First-principles data

Formula; Space group; Case; lab value; Method; Remark; Result
FeCoNi(11-20) surface; No. 156; film thickness 6.3 Å; -; DFT (PBE); -; magnetic moment per atom 1.74 μB per atom
GeC; -; neutral vacancy on the C sublattice (V_C) in a sheet, 32-atom supercell; -; DFT (PBE); -; "out-of-plane distance between the outermost atoms 0.000 Å; mean outward displacement of first-shell atoms from the defect site -0.086 Å; greatest distance moved by any host atom 0.086 Å"
WSTe; -; two-dimensional crystal; -; DFT (PBE); doubtful; IP 5.67 eV
HfGe3O8; No. 12; -; -; DFT-LDA; -; average distance between Ge and its 6 nearest neighbours 1.899 Å
Ir3Pd; No. 221; -; -; DFT (PBEsol); -; "mixing energy relative to Pd and Ir in the Fm-3m structure 174.2 meV atom⁻¹; Poisson's ratio (Voigt–Reuss–Hill average) 0.297; polycrystalline longitudinal sound velocity 5.248 km/s; transverse elastic wave velocity in the polycrystal 2.819 km/s; elastic-constant Debye temperature T_D 387.2 K"
ordered ZnS0.25Se0.25Te0.5; No. 6; -; -; DFT (PBEsol); -; E_form -0.53 eV atom⁻¹
CeFeSi; P4/nmm; (100) surface, 6.0 Å film; -; DFT (PBEsol); doubtful: the average over energy may be far from the value at the Fermi level itself, and can even change the other way; N(E) within ~0.2 eV of E_F 1.169 states/eV per atom
FeCu3(110) surface; No. 123; film thickness 7.2 Å; -; DFT (PBE); -; vacuum work function 4.42 eV
ordered Sc0.75In0.25N(010) surface; No. 12; film thickness 8.1 Å; -; DFT (PBE); -; IP 3.77 eV
ordered GaTe0.5Se0.5; No. 164; two-dimensional crystal, 2-layer; -; PBE+D4; -; IP 5.31 eV
ZrTa2C3(001) surface; No. 71; film thickness 9.6 Å; -; AM05; -; vacuum work function 4.09 eV
clausthalite (PbSe); -; (001) slab, film thickness 15.5 Å; bulk PbSe (cubic, Fm-3m): band gap = 0.27 eV (300 K); DFT (r2SCAN); -; calculated band gap 1.03 eV